Computed values

transition-state theory on r²SCAN+rVV10 gives one He atom on free-standing 1H-MoSe2 monolayer doped with one O on an upper-face Se site (remark: not checked against measurements; rough, by a factor of ten or more; no tunnelling) a log10 of the crossing frequency in s⁻¹ through a single pore from the gas at 1 bar, 25 °C of -74.7, a log10 of the frequency factor in s⁻¹ for passage through a single pore from the gas at 1 bar, 25 °C of 5.8, a log10 of the crossing frequency in s⁻¹ through a single pore from the gas at 1 bar, 400 °C of -29.3 and a log10 of the frequency factor in s⁻¹ for passage through a single pore from the gas at 1 bar, 400 °C of 6.3.